Simulation summary

orthorhombic Cd2BeO3 in Cmc21 by HSE12 => computed smallest direct gap 2.846 eV, hole mass (harmonic mean over directions) 1.295 m_e